Computed values

DFT-PBEsol run on (100) uranium nitride chloride surface (No. 129), film thickness 7.6 Å finished: largest on-site spin moment = 1.603 μ_B
AM05 run on Mg3Pd2Ag3 (No. 189), Cd-on-Mg substitution (Cd_Mg), 1 out of 9 finished: electronic DOS in a window of about ±0.4 eV centered on the Fermi energy = 0.327 states/eV per atom
DFT-HSE06 run on (100) stannite-type Cu2HgSiTe4 surface, film thickness 6.1 Å finished: electron affinity χ = 4.12 eV
DFT-PBEsol run on (11-20) Ti4GeC2Bi surface (No. 187), film thickness 7.9 Å finished: specific surface energy = 1.96 J m-2
DFT-HSE06 run on Mg2CdHgSe4 (No. 8) finished: a-axis lattice constant = 14.21 Å, length of lattice vector b = 4.297 Å, cell parameter along the c axis = 7.387 Å, crystal density = 5.069 g/cc, ⟨dNN⟩ = 2.599 Å, lattice parameter β (conventional cell) = 100.2 °
SOGGA run on Sr2CdO3 (Immm), neutral Sr vacancy, 30-atom cell finished: total spin magnetic moment of the cell = 2 μ_B, largest on-site spin moment = 0.201 μ_B
DFT-r2SCAN run on ScVO4 (P2/c), (010) surface, 10.4 Å film finished: specific surface energy = 0.30 J m-2
r2SCAN+rVV10 run on (010) CsHO surface (No. 62), film thickness 8.6 Å finished: electron affinity χ = 0.55 eV
DFT-r2SCAN run on MnFePd2PtNi3 (Pmmm) finished: net spin moment = 1.30 Bohr magnetons per atom
DFT (LDA) run on Hf2ZrTiSe8 (No. 12), 2D slab, 3 ML (remark: doubtful) finished: work function φ = 5.64 eV
PET-OMat-S (machine-learned potential) run on Pt2PdTe4Se2 (No. 8) (remark: doubtful: it includes the strain energy of another functional's geometry) finished: ΔE_mix vs. P-31m Pt2PdTe6 and P-31m Pt2PdSe6 = 9.708 meV atom⁻¹
DFT-r2SCAN run on WPtNi2 (I-4m2), (100) surface, 5.5 Å film finished: work function φ = 5.05 eV